crystal	space group	theory	result
C2H12Cl4N6Zn	P-1	r2SCAN+rVV10	occupation n_1s per H atom 0.5; H 1s-band center vs. VBM (occupied states) -7.25 eV; occupation n_3p per Cl atom 5.7; Cl 3p-band center vs. VBM (occupied states) -1.11 eV
B2 Mn5 V1 W2	P4/mbm	DFT (r2SCAN)	occupation n_3d per V atom 3.9; centroid of the occupied V 3d PDOS (E_F = 0) -2.50 eV; occupation n_5d per W atom 4.9; centroid of the occupied W 5d PDOS (E_F = 0) -3.35 eV; occupation n_3d per Mn atom 5.9; centroid of the occupied Mn 3d PDOS (E_F = 0) -2.41 eV
B2 Hf1 Ru5 V2	P4/mbm	DFT (r2SCAN)	occupation n_5d per Hf atom 3.0; centroid of the occupied Hf 5d PDOS (E_F = 0) -2.88 eV; occupation n_3d per V atom 3.7; centroid of the occupied V 3d PDOS (E_F = 0) -1.81 eV; occupation n_4d per Ru atom 7.3; centroid of the occupied Ru 4d PDOS (E_F = 0) -2.87 eV
Ti2Nb6Mo	P-1	DFT (r2SCAN)	occupation n_3d per Ti atom 2.8; centroid of the occupied Ti 3d PDOS (E_F = 0) -1.18 eV; occupation n_4d per Nb atom 4.3; centroid of the occupied Nb 4d PDOS (E_F = 0) -1.72 eV; occupation n_4d per Mo atom 5.2; centroid of the occupied Mo 4d PDOS (E_F = 0) -2.05 eV